Simulation summary

Compound; Case; Functional; Remark; Activation energy from the adsorbed reactant [eV]
the reaction Rh(EtCp)(chd)* → Rh(chd)* + (EtCp)* on Rh(111) precovered with 10.2 H per nm²; 1.57 nm² cell, chd: 1,3-cyclohexadiene; rev-vdW-DF2; "this method missed its lab check on clean surfaces' barriers; DFT didn't follow the whole path; the saddle is mainly another motion than the bond's breaking"; 0.54
*MoO2I2 → *MoO2I + *I on Mo(321) predosed with aluminum to 5.4 atoms nm⁻²; 1.11 nm² surface supercell; optB88-vdW//rev-vdW-DF2; "the same calculation in rev-vdW-DF2 missed its lab check on clean surfaces' barriers; it may split as it lands"; 0.28